{"formula": "orthorhombic Hf2N (001)", "sg": "Pnnm, no. 58", "case": "4.8 Å thick", "xc": "HISS+SOC", "remark": "doubtful: it includes the strain energy of another functional's geometry", "γ_surf [J m⁻²]": 2.6}
{"formula": "CaY2Se4", "sg": "Imma", "case": "(110) surface, 8.7 Å film", "xc": "r2SCAN+rVV10", "γ_surf [J m⁻²]": 0.6}